crystal; symmetry; system; functional; remark; result
β-Si3N4(0001) with a mixed termination of 6.0 NH2 nm⁻² and 6.0 NH nm⁻²; -; etch step (*N)2(*NH)SiH + H2O(g) → (*N)2SiH(OH)···*NH2 (H2O adding across the Si-N back bond (to *NH)), 1.50 nm² supercell; r²SCAN+rVV10; charges from the smooth valence density; "total Bader charge of the atoms that came from the gas (at the transition state) -0.17 e; total Bader charge of the atoms that came from the gas (with the products adsorbed) -0.33 e"
wurtzite AlN alloyed with B at 25% of cation sites, where B-containing and B-free basal cation planes alternate; -; Al36B12N48 cell at its equilibrium lattice parameters; r²SCAN+rVV10; -; "volume per cation site 18.66 Å³; c/a ratio 1.583; mean internal parameter u 0.3765"
pristine Cu(111); -; "reaction Ru(EtCp)2 → C14H17Ru* + H* (by C-H scission; Ru(EtCp)2 = bis(ethylcyclopentadienyl)ruthenium) at a full inhibitor layer of 3-hexyne (bound by hexyne → C6H9* + ½ H2; 2.7 per nm²), less one molecule per cell,, 1.48 nm² surface unit cell"; r²SCAN+rVV10; "not checked against measurements; the inhibitors move aside, over an unknown barrier"; "transition-state energy (relative to the separated reactants) 0.63 eV; activation barrier (from the adsorbed state) 1.67 eV; shift of the transition-state energy by the inhibitor (inhibited less uninhibited surface, each at its best site) 0.67 eV; reaction energy (from the separated reactants to the adsorbed products) -0.44 eV"
Pt(110)/w-AlN(0001)/Pt(110) capacitor in short circuit; -; film thickness 8 cation planes, face-centered cubic platinum strained in-plane to match the film, atomically sharp interfaces, single-domain state; HSE06 band edges on the r²SCAN+rVV10 line-up; "this method missed its lab check; an electrode reconstructed"; "electron barrier (interface that the polarization points away from) 3.66 eV; electron barrier (interface that the polarization points toward) 3.50 eV; hole barrier (interface that the polarization points away from) 2.01 eV; hole barrier (interface that the polarization points toward) 2.16 eV"
reaction Ru(acac)3* → Ru(CH3C(O)CHC(CH2)O)(acac)2* + H* on Ru(0001) precovered with 3.8 NH per nm²; -; 1.59 nm² cell, acac: acetylacetonate; RPBE//rev-vdW-DF2; the reactant is unbound in this method, so this means little; activation barrier from the adsorbed reactant 0.17 eV
hydroxylated monoclinic HfO2(-111), with 2.3 terminal OH and 2.3 bridging OH per nm²; -; HfCl4 adsorbed, 1.31 nm² cell; transition-state theory on r²SCAN+rVV10; not checked against measurements; "Arrhenius activation energy of molecular desorption (250 °C) 2.92 eV; log10 of the prefactor of molecular desorption in s⁻¹ (250 °C) 17.7; log10 of the rate constant of molecular desorption in s⁻¹ (150 °C) -17.1; log10 of the rate constant of molecular desorption in s⁻¹ (250 °C) -10.5; log10 of the rate constant of molecular desorption in s⁻¹ (350 °C) -6.0; log10 of the rate constant of molecular desorption in s⁻¹ (450 °C) -2.7"
hydroxylated monoclinic ZrO2(-111), with 4.5 bridging OH per nm²; -; "reaction O-H* + MoO2Cl2 → O-MoO2Cl* + HCl at a full inhibitor layer of acetylacetone (enol) (bound by Hacac + OH* → C5H7O2* + H2O; 3.0 per nm²), 1.33 nm² cell, gas at 10 Pa"; transition-state theory on HSE06-D3(BJ)//r²SCAN+rVV10; "not checked against measurements; with estimated vibrations"; "Arrhenius activation energy of the reaction from the adsorbed state (400 °C) 1.20 eV; log10 of the rate constant of the reaction from the adsorbed state in s⁻¹ (400 °C) 4.3; log10 of the reverse rate constant in s⁻¹ (400 °C) 5.1; Arrhenius activation energy of desorption of the gaseous product (400 °C) 0.45 eV; log10 of the rate constant of desorption of the gaseous product in s⁻¹ (400 °C) 11.8; log10 of the reaction probability per collision (400 °C) -8.2"
reaction Hf(N(CH3)2)2* → Hf(CH3NCH2)(N(CH3)2)* + H* on Hf/N-terminated HfN(100); -; -; r²SCAN+rVV10//rev-vdW-DF2; "this method puts whole depositions too far uphill; the program warned about an electronic state"; reaction energy (each species adsorbed separately) -0.16 eV
InAs (indium(III) arsenide); F-43m; cleavage fracture on (110) planes, cleavage across an interplanar gap of 2.16 Å, exposing In and As atoms on each side; r2SCAN meta-GGA; -; "traction (at a rigid opening of 1.05 Å) 10.5 GPa; traction (at a rigid opening of 1.4 Å) 7.64 GPa; traction (at a rigid opening of 1.9 Å) 4.20 GPa; traction (at a rigid opening of 2.6 Å) 1.52 GPa; traction (at a rigid opening of 3.6 Å) 0.38 GPa"
a-InGaZnO (In:Ga:Zn = 4:2:3); -; In atom (bonded to 6 O at 2.08 to 2.40 Å) (the lower in coupling of 2 such), undefected host, quenched structure no. 2; HSE06 on r²SCAN geometries; "such values missed their lab check, which had only other elements; a learned potential made the glass"; quadrupole coupling C_Q of ¹¹⁵In -267 MHz
bare Rh(111) surface; -; "S atom (in C4H4S; bonded to C, and to 2 Rh of the surface) of reacted thiophene (rearranged), surface coverage 1.01 nm⁻²"; RPBE ΔSCF on r²SCAN+rVV10 geometries; "its lab check passed, but had no case like this; other products may be lower"; core-level S 2p3/2 binding energy (from the Fermi level, calibrated to one measured line) 162.44 eV
isolated neutral Na–Ba atom pair; -; lowest electronic state found, relative to the separated-atom limit; scalar-relativistic CCSD(T); not checked against measurements; "interaction energy (0.2 Å apart) 10688.5 eV; interaction energy (0.25 Å apart) 6591.8 eV; interaction energy (0.3 Å apart) 4386.5 eV; interaction energy (0.35 Å apart) 3045.1 eV; interaction energy (0.4 Å apart) 2151.9 eV; interaction energy (0.45 Å apart) 1557.8 eV"
CH2CHC/Al3Ta(110) (Al-terminated); -; -; rev-vdW-DF2; -; "shortest bond from adsorbate C to surface Al 1.95 Å; shortest bond from adsorbate C to surface Ta 2.42 Å; longest C-C bond length within the adsorbate 1.50 Å; longest C-H bond length within the adsorbate 1.11 Å"
4H-SiC(0001) with all surface Si atoms passivated by one OH each; -; etch step (*C)3Si(OH) + HF(g) → (*C)3SiF + H2O(g) (HF replacing OH), 0.98 nm² supercell; transition-state theory on HSE06-D3(BJ)//r²SCAN+rVV10; "r2SCAN+rVV10 missed its lab check on barriers; on the hexagonally stacked one of this polytype's two terraces"; "log10 of the rate of crossing the barrier in s⁻¹ (from the gas at 1 Torr, per free site, 25 °C) -19.1; log10 of the rate of crossing the barrier in s⁻¹ (from the gas at 1 Torr, per free site, 250 °C) -10.1; log10 of the rate of crossing the barrier in s⁻¹ (from the gas at 1 Torr, per free site, 600 °C) -5.3; log10 of the rate constant of crossing the barrier in s⁻¹ (from the adsorbed state, 25 °C) -16.2; log10 of the rate constant of crossing the barrier in s⁻¹ (from the adsorbed state, 250 °C) -4.0; log10 of the rate constant of crossing the barrier in s⁻¹ (from the adsorbed state, 600 °C) 2.4"
low-density amorphous structure of InGaZnO4 at 5.53 grams per cubic centimetre; -; "O atom (neighbours Ga at 1.84 Å (which has 4 O), In at 2.10 Å (4 O), In at 2.14 Å (4 O); 3.48 Å from the defect) at an O vacancy (charge 0; the missing O was bonded to 3 In and 1 Zn; nearest metals In at 1.7 Å, Zn at 2.0 Å, In at 2.5 Å, In at 2.9 Å and In at 2.9 Å)"; r2SCAN meta-GGA; "not checked against measurements; a learned potential made the glass; with the core hole its sign may differ"; "initial-state O 1s binding-energy shift (relative to its element's mean in the defect-free film) 0.47 eV; initial-state O 1s binding-energy shift (relative to the same atom without the defect) 0.50 eV"
atomic F adlayer on Al/Co-terminated CoAl(110); -; 0.91 nm² surface supercell; rev-vdW-DF2; "not checked against measurements; lies above a mixture of thinner and denser layers in rev-vdW-DF2"; mean formation energy per adsorbate (6.6 per nm², against F2(g)) -3.70 eV
H interstitial in amorphous Ga-Zn-O (Ga:Zn = 1:2); -; in charge state -1, bonded as H–O(Ga)2 with O–Ga distances 1.89, 2.05 Å, next O 1.65 Å from H; r2SCAN meta-GGA; "a learned potential made the glass; this method's wavenumbers just missed their lab check"; "harmonic O-H stretch wavenumber 2916 cm-1; O-H bond length 1.007 Å; Bader charge of H 0.63 e"
the gas-phase reaction W(O)HCl3 → WOCl2 + HCl; -; -; PBE0-D3(BJ); "not checked against measurements; the products need a change of spin"; "activation enthalpy at 298 K (one step) 185.4 kJ/mol; activation entropy at 298 K and 1 bar (one step) 27 J/(mol K)"
GaAs; F-43m; in compression along [100], other stresses relaxed; r2SCAN meta-GGA; -; "transverse strain (along [010], at 0.8% compressive strain) 0.2 %; transverse strain (along [010], at 2% compressive strain) 0.6 %; transverse strain (along [010], at 4% compressive strain) 1.3 %; transverse strain (along [010], at 6% compressive strain) 2.0 %; transverse strain (along [010], at 8% compressive strain) 2.8 %; transverse strain (along [010], at 10% compressive strain) 3.6 %"
Sn single atom on pristine GaS monolayer, free-standing; -; -; rev-vdW-DF2 on r²SCAN+rVV10 geometries; the same calculation in r2SCAN+rVV10 missed its lab check; "binding energy (at its deepest site, against the free atom, positive if bound) 0.86 eV; energy relative to the free atom (at the transition state for passing through) 0.90 eV"
N-for-O substitution in amorphous In-Ga oxide with 3 In to every 1 Ga; -; parent site O, CN = 4: Ga (2.01 Å), In (2.07, 2.08, 2.28 Å); HSE06 (relaxed in HSE06); "a learned potential made the glass; not checked against measurements, and a related check on crystals missed; one site in one model"; "transition level below conduction band (+1/0) 0.27 eV; transition level below conduction band (0/-1) 0.94 eV; transition level above valence band (+1/-1) 1.64 eV; transition level above valence band (+1/0) 1.97 eV; transition level above valence band (0/-1) 1.30 eV"
CuAu-I ordered InGaAs2; P-4m2; vacancy of In, net spin 1 μB at charge 0 and 2 μB at charge -1; HISS; "one vibration describes it poorly; from an extrapolated curve; such barriers missed their lab check, and real ones can be far lower"; "classical capture barrier from the configuration-coordinate curves (electron capture at charge 0) 0.10 eV; classical capture barrier from the configuration-coordinate curves (hole capture at charge -1) 0.06 eV"
Ru(PF3)3(ads) → Ru(PF3)2(ads) + PF3(ads) on RuAl(100) with Al termination; -; -; rev-vdW-DF2; the barrier may be too low, as DFT didn't follow the whole path; "Ru-P distance in the transition state (breaking bond) 3.42 Å; magnitude of the transition state's imaginary frequency (rigid slab) 39 cm-1; net Bader charge on the adsorbate in the transition state -2.36 e; zero-point correction to the forward barrier -0.06 eV"
the aqueous half-reaction [VOF3(HF)(H2O)] + H⁺ + e⁻ ⇌ [VF4(H2O)2]; -; -; PBE0-D3(BJ)/SMD//B3LYP-D4 with no outer waters; "the same calculation in ωB97M-V/SMD missed its lab check; the method's mean absolute error on like measurements is 0.38 V"; standard reduction potential vs SHE 1.27 V